Relaxed structures from a DFT study of interstitial Zn at the P core of the 30° Shockley partial in AlP (F-43m)

They can include metastable forms and reference structures, such as a clean host or a free molecule. Learned potentials proposed many of the starting structures, and made any amorphous part.

The defect in the dipole's cell (Al288P288Zn, charge +1, net moment 1 μB), relaxed in r2SCAN:
577
Lattice="20.7067 -18.9869 0.9243 19.6401 18.9869 -0.847 0 0 15.4947" pbc="T T T"
P 12.066 9.08 -0.364
Al 27.744 9.892 -0.307
P 16.599 5.922 -0.198
P 23.324 5.919 -0.169
Al 18.841 6.705 -0.167
Al 25.55 6.712 -0.225
P 18.817 9.077 -0.183
P 25.523 9.082 -0.229
Al 14.32 9.862 -0.249
Al 21.055 9.865 -0.178
P 14.345 12.239 -0.227
Al 16.596 13.025 -0.154
Al 23.296 13.029 -0.175
P 21.163 2.756 -0.088
Al 16.664 3.553 -0.13
Al 23.388 3.55 -0.113
P 21.062 12.238 -0.146
P 16.658 15.398 -0.07
P 23.337 15.404 -0.103
Al 21.286 0.389 0.031
Al 18.91 16.203 -0.046
P 12.372 -0.398 0.134
Al 14.608 0.406 0.051
Al 25.952 -2.765 0.22
Al 12.513 -2.782 0.267
P 28.295 -6.708 0.371
Al 10.322 -5.971 0.446
P 10.29 -3.587 0.444
P 30.557 -3.475 0.365
Zn 9.453 -0.715 0.386
Al 30.539 -5.878 0.459
P 8.092 -6.733 0.57
Al 5.924 -2.778 0.685
Al 32.831 -2.755 0.778
P 6.073 -0.394 0.807
Al 3.861 0.411 0.901
P 39.797 -0.408 1.025
P 33.038 -0.384 1.15
Al 37.586 0.399 1.08
P 4.096 2.776 1.153
Al 6.362 3.555 1.216
P 6.42 5.927 1.318
Al 33.343 3.633 1.405
P 33.357 5.987 1.448
Al 8.682 6.682 1.497
P 11.02 2.723 1.628
P 31.105 2.938 1.595
Al 28.88 6.773 1.595
P 28.869 9.13 1.613
Al 10.941 9.892 1.552
Al 13.268 3.55 1.731
P 13.214 5.92 1.652
P 26.672 5.936 1.707
Al 15.464 6.706 1.726
P 15.449 9.079 1.7
Al 24.401 9.86 1.717
P 17.798 2.76 1.825
P 24.508 2.76 1.829
Al 20.033 3.548 1.837
Al 26.719 3.567 1.759
P 19.966 5.916 1.777
Al 22.199 6.704 1.766
P 22.171 9.073 1.756
Al 17.695 9.864 1.752
P 17.711 12.238 1.784
P 24.394 12.229 1.751
Al 19.952 13.029 1.801
P 29.046 -0.409 1.923
Al 24.646 0.392 1.941
P 20.008 15.403 1.881
Al 22.248 16.21 1.859
P 15.709 -0.398 2.008
P 22.429 -0.407 1.97
Al 17.937 0.395 1.969
Al 31.106 0.651 1.979
P 18.093 -16.215 2.12
Al 20.329 -15.415 2.085
P 20.332 -3.559 2.103
Al 15.842 -2.767 2.124
Al 22.566 -2.774 2.108
P 20.393 -13.043 2.164
Al 22.634 -12.251 2.173
Al 15.948 -12.229 2.218
P 15.946 -9.864 2.244
P 22.657 -9.879 2.201
Al 18.179 -9.082 2.202
Al 24.902 -9.096 2.244
P 18.156 -6.713 2.185
P 24.896 -6.721 2.217
Al 20.39 -5.928 2.17
P 13.617 -3.561 2.209
P 27.103 -3.555 2.196
Al 29.347 -2.756 2.245
Al 11.371 0.434 2.161
Al 13.672 -5.933 2.257
Al 27.141 -5.932 2.284
P 29.409 -9.914 2.38
Al 11.463 -9.085 2.357
P 11.441 -6.715 2.378
P 31.667 -6.702 2.425
Al 6.978 -5.976 2.532
Al 9.216 -2.901 2.494
Al 33.928 -5.948 2.624
P 6.986 -3.613 2.601
P 9.278 -0.552 2.614
P 33.981 -3.57 2.704
Al 36.253 -2.791 2.797
P 2.772 -0.399 2.843
Al 7.163 0.431 2.792
Al 0.551 0.402 2.905
P 36.462 -0.42 2.994
Al 34.268 0.391 3.07
P 7.505 2.761 3.166
P 34.405 2.768 3.307
Al 32.242 6.76 3.4
Al 9.801 3.468 3.494
Al 29.997 3.703 3.542
P 9.812 5.861 3.468
P 29.993 6.041 3.527
P 12.065 9.078 3.512
Al 12.06 6.69 3.567
Al 25.548 6.716 3.648
P 25.523 9.083 3.645
Al 14.316 9.865 3.627
Al 27.748 9.882 3.568
P 14.337 12.245 3.649
P 14.42 2.752 3.7
P 27.835 2.776 3.695
Al 16.664 3.549 3.747
P 16.598 5.918 3.677
P 23.324 5.92 3.702
Al 18.84 6.703 3.708
P 18.816 9.074 3.691
Al 21.055 9.863 3.697
P 21.062 12.235 3.73
Al 16.589 13.026 3.722
Al 23.295 13.027 3.704
Al 27.93 0.401 3.85
P 21.163 2.756 3.782
Al 23.384 3.551 3.759
P 16.643 15.4 3.81
P 23.337 15.403 3.779
Al 18.894 16.204 3.827
P 19.085 -0.403 3.902
P 25.736 -0.411 3.91
Al 21.302 0.389 3.891
P 21.433 -16.211 4.015
Al 23.681 -15.415 4.023
Al 19.204 -2.77 4.028
Al 14.627 0.395 3.964
Al 16.992 -15.414 4.071
P 17.043 -13.041 4.141
P 23.751 -13.042 4.11
Al 19.278 -12.249 4.107
P 19.293 -9.877 4.135
Al 21.531 -9.09 4.134
P 21.516 -6.718 4.114
Al 17.034 -5.931 4.121
Al 23.757 -5.937 4.14
P 16.979 -3.563 4.054
P 23.703 -3.566 4.066
Al 25.94 -2.774 4.102
P 12.418 -0.42 4.108
Al 26.001 -12.259 4.175
P 26.033 -9.881 4.193
Al 14.828 -9.087 4.189
P 14.806 -6.722 4.176
P 28.295 -6.706 4.245
P 30.566 -3.48 4.241
Al 12.525 -2.793 4.169
P 12.598 -9.872 4.265
Al 28.284 -9.096 4.295
Al 30.542 -5.885 4.334
P 8.1 -6.744 4.45
Al 10.334 -5.981 4.357
P 10.324 -3.613 4.418
Al 5.928 -2.787 4.575
Al 32.851 -2.775 4.639
P 6.104 -0.408 4.728
Al 3.884 0.408 4.802
P 39.75 -0.406 4.893
Al 31.079 0.652 4.947
P 33.139 -0.419 4.998
Al 37.536 0.4 4.964
P 4.095 2.776 5.035
Al 6.358 3.56 5.101
P 6.418 5.931 5.197
Al 33.349 3.63 5.265
P 33.358 5.983 5.318
P 31.12 2.921 5.442
Al 8.679 6.688 5.37
Al 10.94 9.893 5.427
P 10.982 2.672 5.502
P 13.202 5.893 5.525
Al 28.874 6.769 5.484
P 28.869 9.121 5.491
Al 13.246 3.514 5.603
Al 26.706 3.569 5.625
P 26.666 5.935 5.58
Al 15.454 6.693 5.599
Al 22.203 6.703 5.641
P 15.443 9.069 5.572
P 22.17 9.071 5.63
Al 17.689 9.857 5.625
Al 24.401 9.854 5.593
P 24.392 12.221 5.627
P 17.812 2.762 5.697
P 24.498 2.758 5.701
Al 20.043 3.55 5.711
P 19.971 5.918 5.65
P 17.705 12.231 5.655
Al 19.945 13.024 5.673
P 19.993 15.398 5.75
Al 22.226 16.208 5.729
P 22.407 -0.411 5.849
P 29.141 -0.374 5.775
Al 17.996 0.398 5.837
Al 24.615 0.391 5.829
P 15.797 -0.411 5.865
P 18.078 -16.214 5.997
Al 20.317 -15.413 5.96
P 20.386 -13.041 6.037
Al 22.628 -12.248 6.047
Al 20.388 -5.931 6.045
P 20.329 -3.562 5.978
Al 15.879 -2.78 5.995
Al 22.561 -2.777 5.984
Al 15.947 -12.231 6.091
P 15.945 -9.867 6.118
P 22.655 -9.875 6.074
Al 18.178 -9.084 6.076
Al 24.901 -9.092 6.121
P 18.154 -6.716 6.06
P 24.898 -6.716 6.092
Al 13.696 -5.963 6.128
P 13.669 -3.596 6.072
P 27.114 -3.543 6.07
Al 29.361 -2.731 6.117
Al 11.246 0.36 6.057
Al 11.48 -9.141 6.224
P 11.484 -6.794 6.232
Al 27.144 -5.923 6.16
P 29.407 -9.91 6.254
P 31.664 -6.701 6.302
Al 6.979 -5.992 6.407
Al 9.204 -2.909 6.415
Al 33.921 -5.937 6.504
P 6.977 -3.631 6.488
P 33.962 -3.556 6.597
Al 36.233 -2.777 6.676
P 2.721 -0.4 6.696
Al 7.103 0.415 6.741
Al 0.517 0.408 6.759
P 36.389 -0.402 6.882
Al 34.176 0.429 7.006
P 7.497 2.752 7.047
P 9.203 -0.592 7.082
P 34.383 2.793 7.194
P 9.809 5.864 7.337
Al 32.24 6.738 7.282
Al 9.799 3.473 7.364
Al 29.991 3.638 7.406
P 29.999 5.993 7.393
Al 12.059 6.69 7.436
P 12.064 9.078 7.384
Al 27.744 9.868 7.444
P 16.602 5.921 7.548
Al 25.549 6.705 7.528
P 25.521 9.071 7.52
Al 14.315 9.863 7.497
P 14.338 12.241 7.518
P 14.436 2.754 7.563
P 27.814 2.782 7.559
Al 23.391 3.549 7.64
Al 16.674 3.555 7.614
P 23.323 5.916 7.579
Al 18.843 6.704 7.581
P 18.815 9.074 7.565
Al 21.052 9.86 7.57
P 21.053 12.23 7.603
Al 16.588 13.025 7.592
Al 23.284 13.018 7.574
P 23.304 15.389 7.648
Al 27.962 0.423 7.679
P 21.168 2.756 7.66
P 16.642 15.399 7.675
Al 18.889 16.204 7.698
P 19.091 -0.403 7.797
P 25.757 -0.402 7.761
Al 14.709 0.4 7.784
Al 21.305 0.389 7.782
P 21.423 -16.208 7.888
Al 23.672 -15.408 7.897
P 16.989 -3.567 7.94
P 23.704 -3.562 7.939
Al 19.211 -2.771 7.909
P 12.546 -0.456 7.859
Al 16.977 -15.411 7.95
P 17.038 -13.038 8.018
P 23.746 -13.038 7.983
Al 19.273 -12.247 7.982
P 19.29 -9.875 8.011
Al 21.529 -9.088 8.009
P 21.515 -6.717 7.989
Al 17.038 -5.936 8.001
Al 23.756 -5.933 8.015
Al 12.569 -2.83 8.014
Al 25.943 -2.766 7.973
Al 25.999 -12.262 8.054
P 26.031 -9.884 8.069
Al 14.827 -9.098 8.069
P 14.811 -6.732 8.061
P 28.292 -6.707 8.12
P 30.558 -3.479 8.116
P 12.599 -9.893 8.153
Al 28.282 -9.096 8.169
Al 10.367 -6.096 8.192
Al 30.537 -5.878 8.209
P 10.41 -3.77 8.197
P 8.104 -6.764 8.32
Al 5.881 -2.795 8.436
Al 32.828 -2.725 8.534
P 5.917 -0.414 8.583
Al 3.757 0.43 8.673
P 39.75 -0.406 8.759
Al 37.542 0.4 8.817
P 32.99 -0.363 8.901
P 4.079 2.785 8.91
Al 6.361 3.544 8.981
P 6.417 5.919 9.076
Al 33.311 3.621 9.164
P 33.353 5.978 9.208
Al 8.678 6.684 9.244
P 11.034 2.711 9.346
P 31.084 2.92 9.32
Al 28.883 6.755 9.349
Al 10.939 9.894 9.299
P 9.253 -0.603 9.371
P 13.216 5.916 9.393
P 15.446 9.078 9.445
P 28.873 9.11 9.362
Al 13.276 3.544 9.465
Al 26.727 3.556 9.521
P 19.97 5.918 9.524
P 26.673 5.925 9.457
Al 15.464 6.706 9.471
Al 22.203 6.704 9.516
P 22.172 9.073 9.503
Al 17.691 9.863 9.499
Al 24.404 9.858 9.465
P 17.702 12.236 9.53
P 24.398 12.226 9.494
Al 19.942 13.026 9.547
P 29.004 -0.422 9.616
P 17.809 2.762 9.571
P 24.512 2.756 9.581
Al 20.041 3.549 9.586
P 19.982 15.398 9.626
Al 22.215 16.205 9.602
P 22.429 -0.408 9.73
Al 11.369 0.379 9.7
Al 17.978 0.398 9.724
Al 24.647 0.388 9.702
Al 20.309 -15.411 9.833
P 15.77 -0.405 9.753
P 18.074 -16.214 9.868
P 20.383 -13.04 9.911
Al 22.625 -12.249 9.922
P 22.651 -9.877 9.949
P 18.156 -6.715 9.941
Al 20.39 -5.93 9.922
P 20.333 -3.56 9.859
P 27.093 -3.562 9.944
Al 15.876 -2.774 9.872
Al 22.566 -2.774 9.861
Al 31.06 0.646 9.915
Al 15.94 -12.234 9.972
P 15.944 -9.868 10.001
Al 18.176 -9.084 9.954
Al 24.897 -9.096 9.995
P 24.89 -6.722 9.966
Al 13.694 -5.961 10.005
Al 27.135 -5.934 10.034
P 13.667 -3.592 9.956
Al 9.234 -2.917 10.038
Al 29.33 -2.741 9.983
P 29.406 -9.913 10.128
Al 11.481 -9.143 10.112
P 11.483 -6.795 10.126
P 31.665 -6.7 10.174
Al 6.985 -5.979 10.268
P 7 -3.612 10.324
Al 33.924 -5.941 10.371
Al 7.223 0.378 10.398
P 33.976 -3.565 10.453
Al 36.245 -2.783 10.547
P 2.677 -0.405 10.587
Al 0.483 0.41 10.649
P 36.451 -0.415 10.744
Al 34.237 0.367 10.832
P 7.547 2.704 10.899
P 34.387 2.756 11.061
Al 9.83 3.466 11.217
P 9.819 5.859 11.205
Al 32.239 6.757 11.164
Al 30.03 3.685 11.296
P 29.995 6.032 11.281
Al 12.065 6.694 11.307
P 12.065 9.081 11.257
Al 27.75 9.876 11.312
P 14.425 2.76 11.437
P 27.857 2.759 11.445
P 16.601 5.92 11.421
Al 25.553 6.711 11.398
P 18.817 9.075 11.437
P 25.525 9.079 11.392
Al 14.317 9.868 11.372
Al 21.055 9.863 11.442
P 14.336 12.246 11.394
Al 23.292 13.026 11.441
P 21.166 2.756 11.534
Al 23.39 3.548 11.511
Al 16.668 3.552 11.488
P 23.327 5.917 11.452
Al 18.842 6.705 11.454
P 21.06 12.235 11.473
Al 16.587 13.028 11.47
P 23.33 15.4 11.508
Al 14.612 0.399 11.646
Al 27.965 0.374 11.59
P 16.64 15.402 11.559
Al 18.889 16.204 11.579
P 12.4 -0.427 11.696
P 19.085 -0.401 11.676
P 25.748 -0.408 11.664
Al 21.306 0.389 11.656
P 21.416 -16.207 11.761
Al 16.968 -15.42 11.821
Al 23.666 -15.407 11.773
P 16.98 -3.559 11.821
P 23.702 -3.565 11.818
Al 19.206 -2.769 11.786
P 17.038 -13.044 11.893
P 23.745 -13.036 11.859
Al 25.999 -12.26 11.926
Al 19.272 -12.25 11.858
P 19.29 -9.877 11.887
P 26.033 -9.882 11.942
Al 14.827 -9.086 11.948
Al 21.528 -9.09 11.884
P 14.806 -6.719 11.944
P 21.515 -6.718 11.866
Al 17.035 -5.928 11.878
Al 23.755 -5.935 11.89
Al 12.529 -2.796 11.868
Al 25.939 -2.77 11.851
P 12.6 -9.874 12.043
Al 28.284 -9.095 12.043
P 28.297 -6.705 11.992
Al 10.338 -5.997 12.039
P 10.331 -3.632 11.997
P 30.57 -3.465 11.981
Al 30.541 -5.869 12.079
P 8.101 -6.748 12.187
Al 5.916 -2.781 12.284
P 6.055 -0.399 12.349
Al 32.861 -2.757 12.394
Al 3.848 0.413 12.487
Al 31.123 0.646 12.518
P 39.742 -0.406 12.659
Al 37.531 0.398 12.716
P 33.187 -0.43 12.801
P 4.101 2.774 12.768
Al 6.379 3.532 12.826
P 6.426 5.91 12.935
Al 33.338 3.629 13.02
P 33.363 5.986 13.078
Al 8.684 6.678 13.113
P 11.024 2.727 13.23
P 31.132 2.901 13.209
Al 28.881 6.772 13.232
P 28.869 9.13 13.242
Al 10.94 9.894 13.172
Al 13.271 3.548 13.343
P 13.215 5.919 13.269
P 26.674 5.932 13.329
Al 15.465 6.706 13.344
P 15.449 9.079 13.318
Al 24.401 9.857 13.337
P 17.801 2.761 13.446
Al 26.726 3.561 13.366
P 19.968 5.916 13.398
Al 22.201 6.702 13.387
P 22.17 9.072 13.376
Al 17.695 9.864 13.371
P 17.712 12.236 13.402
P 24.39 12.224 13.367
Al 19.952 13.029 13.419
P 29.192 -0.355 13.527
P 24.511 2.759 13.453
Al 20.036 3.547 13.459
P 20.008 15.403 13.495
Al 22.246 16.21 13.47
P 15.712 -0.397 13.614
P 22.419 -0.407 13.61
Al 11.301 0.403 13.602
Al 17.941 0.396 13.588
Al 24.635 0.39 13.584
P 18.073 -16.215 13.742
Al 20.31 -15.413 13.709
P 20.33 -3.559 13.734
Al 15.847 -2.765 13.743
Al 22.563 -2.774 13.736
P 9.163 -0.567 13.666
P 20.386 -13.041 13.786
Al 15.948 -12.228 13.843
Al 22.627 -12.247 13.797
P 22.657 -9.874 13.823
Al 18.178 -9.081 13.828
P 18.154 -6.712 13.816
P 24.902 -6.714 13.839
Al 20.389 -5.928 13.797
P 13.624 -3.561 13.822
P 27.121 -3.541 13.814
P 15.947 -9.862 13.875
Al 24.902 -9.09 13.867
Al 13.675 -5.933 13.878
Al 27.148 -5.92 13.905
Al 9.189 -2.917 13.931
Al 29.363 -2.703 13.85
P 29.409 -9.918 14
Al 11.465 -9.091 13.981
P 11.447 -6.723 13.988
P 31.664 -6.699 14.047
Al 6.973 -5.982 14.138
P 6.971 -3.62 14.201
Al 33.924 -5.944 14.253
P 33.972 -3.568 14.345
Al 7.121 0.426 14.324
Al 36.24 -2.779 14.43
P 2.765 -0.399 14.436
Al 0.549 0.404 14.509
P 36.429 -0.408 14.655
Al 34.225 0.427 14.743
P 7.52 2.739 14.783
P 34.4 2.792 14.94
Al 32.237 6.764 15.025
Al 9.816 3.468 15.102
Al 30.009 3.639 15.139
P 9.816 5.86 15.086
P 30.005 5.998 15.148
Al 12.064 6.693 15.184
P 14.419 2.763 15.317
P 27.831 2.786 15.314
Al 28.006 0.427 15.414
P 19.061 -0.4 15.54
P 25.794 -0.399 15.52
P 21.434 -16.21 15.628
Al 23.683 -15.414 15.636
Al 16.989 -15.411 15.699
P 23.752 -13.042 15.727
Al 19.279 -12.247 15.732
P 21.521 -6.716 15.737
Al 17.025 -5.925 15.748
P 16.963 -3.555 15.687
P 23.713 -3.559 15.687
Al 19.193 -2.768 15.656
P 17.046 -13.038 15.766
Al 26.005 -12.265 15.789
P 19.296 -9.875 15.759
P 26.035 -9.886 15.811
Al 14.821 -9.079 15.816
Al 21.534 -9.087 15.757
P 14.793 -6.71 15.81
Al 23.761 -5.931 15.761
P 12.587 -9.857 15.904
Al 28.285 -9.099 15.914
